NbMo<sub>3</sub>Se<sub>4</sub>Te<sub>4</sub> in P3m1, no. 156, vanadium atom occupying a Mo lattice site (next to 6 Se), substitution level 1/9
functional: r²SCAN
density of states N(E) averaged over approximately E<sub>F</sub> ± 0.4 eV: 0.418 states/eV per atom

TaNb<sub>2</sub>Mo<sub>9</sub> in Immm, no. 71
functional: PET-OMAD-S (machine-learned potential)
Voigt–Reuss–Hill shear modulus: 82.65 GPa
VRH-averaged elastic modulus E: 222.1 GPa
ω<sub>max</sub>(Γ) of the simulation cell: 253.6 cm^-1
formation energy referenced to the Fm-3m phases of NbMo<sub>3</sub> and TaMo<sub>3</sub>: -0.562 meV atom⁻¹
isotropic Poisson ratio (VRH): 0.344
polycrystalline longitudinal elastic wave velocity v<sub>l</sub>: 5.672 km/s

MgMn<sub>2</sub>SnO<sub>6</sub> in R3, no. 146, S atom occupying an O lattice site (site 1 of 2), substitution level 1/24
functional: HSE
remark: doubtful: the cells may be in different spin or electronic states, so their differences needn't come from the stated change
computed max. energy gap near E<sub>F</sub>: 1.815 eV
computed energy gap between occupied and unoccupied states: 1.815 eV

beta-NiB<sub>4</sub>O<sub>7</sub>, Al atom occupying a B lattice site (site 2 of 2), substitution level 1/16
functional: HSE
remark: doubtful
computed max. energy gap near E<sub>F</sub>: 4.707 eV